Simulation summary

With ωB97M-V/SMD//B3LYP-D4, we obtain for the first transition state in the aqueous cleavage of the Ge-O bond of Ge(GeH3)2(OH)-OGeH3 (a cluster model of germanium's native oxide) by H2O2 (keeping its O-O bond) (3 further explicit waters, etchant at 1 mol/L, associative path; at this point: Ge-O forms and 2 H transfers) a Ge-O Wiberg bond order (bond to the leaving group) of 0.65, an intrinsic atomic orbital charge on the central Ge of 0.87 e, an intrinsic atomic orbital charge on the leaving O of -0.88 e and a Ge-O Wiberg bond order (forming bond) of 0.34. With ωB97M-V/SMD//B3LYP-D4, we obtain for the third TS of the aqueous Ge(OH)-OGeOH + HF reaction (Ge-O bond-breaking pathway, cluster model of GeO) (3 further explicit waters, etchant at 1 mol/L, associative path; at this point: H transfer) a Ge-O Wiberg bond order (bond to the leaving group) of 0.60, an intrinsic atomic orbital charge on the central Ge of 0.88 e and an intrinsic atomic orbital charge on the leaving O of -0.83 e.